First-principles data

## Hf2Ta2C3N (Pmmm)
HSE06 results
remark: doubtful: it includes the strain energy of another functional's geometry
E_f: -1.09 eV per atom

## KRb3AuICl2 (Pm)
PBEsol+D3(BJ) results
E_f: -1.49 eV per atom

## La3FeSb (P4mm)
r2SCAN+rVV10 results
E_f: -0.49 eV per atom

## NaClF2 (P63/mmc)
r2SCAN results
E_f: -1.76 eV per atom